compound	system	theory	remark	result
clean Mo(110) surface	reaction MoCl5 → MoCl5* (between the inhibitors) at a full inhibitor layer of butanal (bound by butanal → C4H7O* + ½ H2; 5.9 per nm²), less one molecule per cell,, 1.54 nm² cell, gas at 10 Pa	transition-state theory on r2SCAN+rVV10	not checked against measurements; each molecule is taken to wait as the bound ion; from a constrained structure, not a true saddle; other bonds change too; the adsorbed precursor is ionized, so this holds only at about one per cell; the inhibitors move aside, over an unknown barrier; the product can fall back, so it assumes a further step that takes 1 s; the top may be a constrained point on the way into the layer; with estimated vibrations	common logarithm of the net per-site reaction rate in s⁻¹ at 250 °C, competition from other reactions ignored -1.4; common logarithm of the net per-site reaction rate in s⁻¹ at 400 °C, competition from other reactions ignored -1.7; common logarithm of the net per-site reaction rate in s⁻¹ at 550 °C, competition from other reactions ignored -3.8
zinc blende AlSb	interstitial H atom (Hᵢ), charge -1, no free-carrier scattering	r2SCAN + T-matrix and Boltzmann transport	this method missed its lab check on dopants that give free carriers; the defect's scattering is probably a little low	critical defect concentration for a 10% drop in κ_L at 300 K 4.7e+18 per cm³; critical defect concentration for a 50% drop in κ_L at 300 K 6.8e+19 per cm³
reactant complex of the gas-phase protolysis Si(CH3)3(N(CH3)2) + HCOOH → Si(CH3)3(OCHO) + HN(CH3)2	singlet	ωB97X-D3(BJ)	-	distance between the H and N atoms that become bonded in the reaction 1.66 Å; Mayer bond order of the H–N bond formed in the reaction 0.15
amorphous InGaZnO₄ (a-InGaZnO₄)	Zn atom (bonded to 4 O; 2.33 Å from the defect) at interstitial H (charge -1; as a hydroxyl; nearest metals Ga at 2.2 Å, Zn at 2.3 Å, Ga at 2.7 Å, Ga at 2.7 Å and In at 3.0 Å)	HSE06 on r2SCAN geometries	such values missed their lab check; a learned potential made the glass; metals trap two of the electrons, and in HSE06 such forms are almost never as stable as charge +1	electric quadrupole interaction constant C_Q(⁶⁷Zn) 21.1 MHz